Task: estimate the DFT-r2SCAN result for Rb3NaCuSiAs3 (P-6).
Answer: calculated Kane energy parameter of the lowest vertical band-to-band transition 0.00 eV

Task: estimate the DFT-r2SCAN result for Al2MgSiN4 (Pmn21, orthorhombic).
Answer: bulk elastic modulus 199 GPa

Task: estimate the DFT-HSE06 result for the yttrium molybdenum boride YMoB4 (Pbam, orthorhombic).
Answer: calculated minimum direct band gap 0.63 eV, calculated Eg (with SOC) 0.51 eV, crystallographic density Dx 6.04 g/cm3 and ΔE vs. competing phases -52 meV per atom
Experiment gives it a band gap of 0.28 eV (resistivity vs temperature).

Task: estimate the DFT-r2SCAN result for a (10-13) slab of hexagonal barium titanate (P63/mmc, hexagonal).
Answer: specific surface energy 1.22 J/m^2